{"compound": "Be3MgTe4", "space_group": "Pm", "system": "temperature: 300, carriers: holes, doping: 19", "method": "DFT (r2SCAN)", "second-best-axis μp at 300 K computed with AMSET [cm² V⁻¹ s⁻¹]": 182, "POP share of the total hole scattering rate at 300 K (pure crystal) [%]": 94, "inverse hole lifetime due to polar phonons in the impurity-free crystal at 300 K [per ps]": 19.0, "μp from AMSET at 300 K and 10¹⁹ holes/cm³ [cm² V⁻¹ s⁻¹]": 87, "AMSET electrical conductivity at 300 K for a hole concentration of 10¹⁹ cm⁻³ [S/cm]": 139, "p-type PF_max (AMSET, best axis, 300 K) [μW/(cm K²)]": 16.1}
{"compound": "GeO3Sn", "space_group": "R-3", "system": "temperature: 300, carriers: holes, doping: 19", "method": "DFT (r2SCAN)", "second-best-axis μp at 300 K computed with AMSET [cm² V⁻¹ s⁻¹]": 72, "POP share of the total hole scattering rate at 300 K (pure crystal) [%]": 89, "inverse hole lifetime due to polar phonons in the impurity-free crystal at 300 K [per ps]": 34.8, "μp from AMSET at 300 K and 10¹⁹ holes/cm³ [cm² V⁻¹ s⁻¹]": 59, "AMSET electrical conductivity at 300 K for a hole concentration of 10¹⁹ cm⁻³ [S/cm]": 95, "p-type PF_max (AMSET, best axis, 300 K) [μW/(cm K²)]": 5.2}
{"compound": "Al2GeO5", "space_group": "Cmcm", "system": "temperature: 300, carriers: holes, doping: 19", "method": "DFT (r2SCAN)", "second-best-axis μp at 300 K computed with AMSET [cm² V⁻¹ s⁻¹]": 8, "POP share of the total hole scattering rate at 300 K (pure crystal) [%]": 98, "inverse hole lifetime due to polar phonons in the impurity-free crystal at 300 K [per ps]": 66.4, "μp from AMSET at 300 K and 10¹⁹ holes/cm³ [cm² V⁻¹ s⁻¹]": 7, "AMSET electrical conductivity at 300 K for a hole concentration of 10¹⁹ cm⁻³ [S/cm]": 12, "p-type PF_max (AMSET, best axis, 300 K) [μW/(cm K²)]": 24.0}
{"compound": "LiAl3GeSb2", "space_group": "Imm2", "system": "temperature: 300, carriers: holes, doping: 19", "method": "DFT (r2SCAN)", "second-best-axis μp at 300 K computed with AMSET [cm² V⁻¹ s⁻¹]": 404, "POP share of the total hole scattering rate at 300 K (pure crystal) [%]": 86, "inverse hole lifetime due to polar phonons in the impurity-free crystal at 300 K [per ps]": 9.5, "μp from AMSET at 300 K and 10¹⁹ holes/cm³ [cm² V⁻¹ s⁻¹]": 216, "AMSET electrical conductivity at 300 K for a hole concentration of 10¹⁹ cm⁻³ [S/cm]": 346, "p-type PF_max (AMSET, best axis, 300 K) [μW/(cm K²)]": 24.6}
{"compound": "Cu2CdP8", "space_group": "P21/c", "system": "temperature: 300, carriers: holes, doping: 19", "method": "DFT (r2SCAN)", "second-best-axis μp at 300 K computed with AMSET [cm² V⁻¹ s⁻¹]": 46, "POP share of the total hole scattering rate at 300 K (pure crystal) [%]": 94, "inverse hole lifetime due to polar phonons in the impurity-free crystal at 300 K [per ps]": 59.3, "μp from AMSET at 300 K and 10¹⁹ holes/cm³ [cm² V⁻¹ s⁻¹]": 35, "AMSET electrical conductivity at 300 K for a hole concentration of 10¹⁹ cm⁻³ [S/cm]": 55, "p-type PF_max (AMSET, best axis, 300 K) [μW/(cm K²)]": 20.1}
{"compound": "AgMgBeAlTe4", "space_group": "I-4", "system": "temperature: 300, carriers: holes, doping: 19", "method": "DFT (r2SCAN)", "second-best-axis μp at 300 K computed with AMSET [cm² V⁻¹ s⁻¹]": 69, "POP share of the total hole scattering rate at 300 K (pure crystal) [%]": 93, "inverse hole lifetime due to polar phonons in the impurity-free crystal at 300 K [per ps]": 32.8, "μp from AMSET at 300 K and 10¹⁹ holes/cm³ [cm² V⁻¹ s⁻¹]": 59, "AMSET electrical conductivity at 300 K for a hole concentration of 10¹⁹ cm⁻³ [S/cm]": 95, "p-type PF_max (AMSET, best axis, 300 K) [μW/(cm K²)]": 19.9}